According to r²SCAN, Ni₀.₆₃W₀.₂B₀.₁₇ glass (remark: a learned potential made the glass) has a density of 11.62 g/cm³, a mean coordination of 11.9, a mean bond length of 2.472 Å and a formation energy of 0.00317 eV/atom.